Compound, Space group, Functional, Remark, Result
Cu2 Mg1 O4, #88, r²SCAN, -, formation energy per atom -1.3 eV/atom
Gd1 Zn2, #74, GGA-PBE, -, site magnetic moment (max.) 7.06 Bohr magnetons; μ_0M_s 1.39 T; absolute spin polarisation at the Fermi level 20 %; ferromagnetic stabilization energy relative to the lowest competing magnetic order 7 meV per magnetic atom
Li8Cr2O9, P-1, r²SCAN, the magnetic order is undecided, site magnetic moment (max.) 0.79 Bohr magnetons; μ_0M_s 0.13 T; ferromagnetic stabilization energy relative to the lowest competing magnetic order 0.0 meV per magnetic atom
B2 Lu1 O6 Sc1, #148, HSE, -, theoretical energy gap 6.6 eV
SrNi5Si3, Cmcm, r²SCAN, -, formation energy per atom -0.6 eV/atom
KFeCuAs2, I-4m2, r²SCAN, -, bulk modulus B 35 GPa
B2 Be2 Eu1 O6, #2, r²SCAN, -, theoretical energy gap 0.7 eV
Mg1 Na1 O4 V1, #7, r²SCAN, -, bulk modulus B 36 GPa
As1 Co1 Mn1, #189, r²SCAN, -, magnetic moment per atom 1.4 μB per atom
Cu4 S4 Ti1, #160, GGA-PBE, -, theoretical Eg^dir 0.57 eV
Co5 O12 P3, #5, r²SCAN, -, formation energy per atom -1.7 eV/atom
Cu2FeGeS4, I-42m, GGA-PBE, -, magnetic moment per atom 0.0 μB per atom
NiVF8, C2/m, r²SCAN+U, -, crystal density 3.59 g/cm^3; decomposition energy ΔEd (compound minus competing phases) 110 meV per atom
Cu1 O6 Re1 Sr2, #87, r²SCANh, -, formation energy per atom -2.2 eV/atom
Heusler TiMnCo2, Fm-3m, GGA-PBE, -, formation energy per atom -0.3 eV/atom
Bi1 La1 Na2 Te4, #12, HSE06+D3, -, theoretical energy gap 2.0 eV